Computed values

ωB97M-V/SMD//B3LYP-D4 with no outer waters run on [Cu(HO2)(H2O2)(O2)(H2O)] in aqueous solution, square planar, triplet, ligand bound by 2 O and 1 OH, protonated at O ×2 and coordinated O; ligand, in any protonation state: peroxide (remark: a ligand is largely a radical, so the oxidation state is only formal) finished: Cu atomic spin density = 0.59